{"compound": "zinc-blende boron nitride", "system": "interstitial Ni atom, neutral charge state", "method": "HSE06 (partly with r2SCAN force constants) + T-matrix and Boltzmann transport", "remark": "the same calculation in r2SCAN missed its lab check; rough, as it's largely extrapolated to long waves", "lattice thermal conductivity at 300 K (1e21 defects/cm³) [W/(m K)]": 49.3}
{"compound": "hydroxylated monoclinic HfO2(-111) surface with terminal and bridging OH densities of 2.3 and 2.3 nm⁻², respectively", "system": "reaction O-H* + SiMe2(NMe2)2 → O-SiMe2(NMe2)* + HNMe2 (first ligand exchange), surface cell area 1.31 nm²", "method": "r2SCAN+rVV10", "remark": "other bonds change too", "length of the new Si-O bond in the product [Å]": 1.61}
{"compound": "α-quartz silicon(IV) oxide", "system": "defect pair of a Ga atom occupying a Si lattice site and an interstitial H atom, charge +1, spin 1/2, about C1 symmetry, nucleus: Ga with 4 O at 1.74 to 1.92 Å, part of the defect, 1.91 Å from the atom with the most spin", "method": "DD-PBE0 on HSE06 geometries", "remark": "HSE06, which gave the structure, may spread the hole too far", "quadrupole coupling eQVzz/h of ⁶⁹Ga [MHz]": -60.3, "net spin on the atom (in its Voronoi cell) [electrons]": -0.006}
{"compound": "bare non-crystalline InGaZnO4", "system": "C atom (bonded to 2 H, N and C) of intact adsorbed (3-dimethylaminopropyl)dimethylindium, areal coverage of 0.86 per square nanometer", "method": "HSE06 ΔSCF on r2SCAN+rVV10 geometries", "remark": "not checked against measurements; one small patch, and a learned potential made the glass; partly dissociated, with a bond stretched by over 18%; at best metastable, as a reacted form is lower", "core-level C 1s binding-energy shift (relative to C bonded to 2 H, N and C in gaseous InMe2(dmp)) [eV]": 0.95}
{"compound": "H2O adsorbed on Ru(10-15) precovered with 8.9 O per nm²", "system": "1.35 nm² cell", "method": "rev-vdW-DF2", "remark": "this method missed its lab check on clean surfaces; the layer rearranges into a higher form than its reference, and a lower one may exist; the search may have missed a lower arrangement of the layer", "adsorption energy (negative if bound) [eV]": -0.97, "change in adsorption energy from the clean surface (positive if weaker) [eV]": -0.14}
{"compound": "Al3Sc", "system": "B step (close-packed, with a triangular microfacet) on the (111) surface, L12 structure, unreconstructed, one layer high, from the vicinal (332) surface with terraces 13.3 Å wide, lowest-energy edge termination in PBEsol at midway chemical potentials, whose least coordinated atom is Al with 7 neighbours, with 0.33 fewer Sc atoms per period than the crystal and its terraces would have", "method": "LDA on rescaled PBEsol geometries", "remark": "the same calculation in r2SCAN+rVV10 missed its lab check", "step formation energy per period (chemical potentials midway between the pure elements' limits) [meV]": 575, "step formation energy per length (chemical potentials midway between the pure elements' limits) [meV/Å]": 100.7, "step formation energy per period (Al-rich, at pure Al's chemical potential) [meV]": 243, "step formation energy per period (Sc-rich, at pure Sc's chemical potential) [meV]": 907}
{"compound": "P21/c monoclinic HfO2 with cation-site Gd (6.25%) and anion-site F (3.12%)", "system": "zero external stress, random alloy modelled by one Hf30Gd2O62F2 SQS", "method": "DFT (r2SCAN)", "mean static permittivity (at fixed strain)": 17.5, "lowest principal static permittivity (at fixed strain)": 14.8, "middle principal static permittivity (at fixed strain)": 18.1, "highest principal static permittivity (at fixed strain)": 19.7}
{"compound": "HfCl3(CO) + Cl⁺ dissociation channel of isolated HfCl4(CO)⁺", "method": "ωB97M-V//ωB97X-D3(BJ)", "remark": "not checked against measurements", "dissociation energy at 0 K [eV]": 7.07}
{"compound": "tetragonal (P42/nmc) ZrO2 with Ca on 3.12% of the cation sites and compensating vacancies on 1.56% of the O sites", "system": "clamped to the polar phase's (111) plane at +1% biaxial strain, in its own lowest orientation, one quasi-random Zr31CaO63 cell", "method": "DFT-PBEsol", "remark": "not checked against measurements", "shortest edge of the pseudocubic cell [Å]": 5.099, "middle edge of the pseudocubic cell [Å]": 5.100, "longest edge of the pseudocubic cell [Å]": 5.200}
{"compound": "gaseous NiCl2(NHMe2)", "system": "name: dichloro(dimethylamine)nickel", "method": "ωB97M-V//ωB97X-D3(BJ)", "change in the anion's energy on relaxing from the neutral's geometry [eV]": -0.09}
{"compound": "interstitial H in amorphous In-Ga-Zn oxide (In:Ga:Zn = 1:3:2)", "system": "168-atom sample no. 3, Fermi level at the conduction band minimum, against ½H2", "method": "DFT (r2SCAN)", "remark": "a learned potential made the glass; the activation energy is too high, to judge by measurements", "lowest formation energy plus long-range migration barrier (charge +1) [eV]": 0.53}
{"compound": "gas-phase dissociative ionization e⁻ + Co(MeCp)(CO)2 → Co(CO)2⁺ + MeCp + 2 e⁻", "method": "ωB97M-V//ωB97X-D3(BJ)", "remark": "not checked against measurements", "thermochemical threshold energy at 0 K [eV]": 9.96}
{"compound": "scission of a ring bond in cyclo[CCCH2CHCHCHCHCH]*, yielding CH2CHCHCHCHCHCC*, on Cu(111)", "method": "harmonic transition-state theory on rev-vdW-DF2", "remark": "this method missed its lab check on barriers", "log10 of the forward rate constant in s⁻¹ (200 °C)": 5.4, "log10 of the forward rate constant in s⁻¹ (300 °C)": 7.0, "log10 of the forward rate constant in s⁻¹ (400 °C)": 8.0, "log10 of the backward rate constant in s⁻¹ (300 °C)": 6.8}
{"compound": "N at 7.9 atoms per nm² sandwiched by CsCl-type RuAl(110) on either side", "system": "lower layer first, close-packed rows parallel", "method": "PBEsol + Landauer transport", "remark": "the same calculation in r2SCAN missed its lab check on sharp joins of pure metals; an idealized interface; a lower structure may exist", "specific resistance [fΩ m²]": 1.54, "mean electron reflection probability [%]": 67.7, "Landauer conductance per area [×10¹⁵ S/m²]": 0.4409}
{"compound": "gas-phase reaction PtO2 → Pt + O2", "method": "ωB97M-V//PBE0-D3(BJ)", "remark": "this method missed its lab check on main-group barriers; unsure, as CCSD(T) disagrees; spin-contaminated", "activation enthalpy at 298 K (one step) [kJ/mol]": 335.7}
{"compound": "dissociation of adsorbed AlHCl into AlCl* and H* on Al-terminated Al3Ti(110)", "method": "rev-vdW-DF2", "remark": "this method puts whole depositions too far uphill", "reaction energy (each species adsorbed separately) [eV]": 0.05}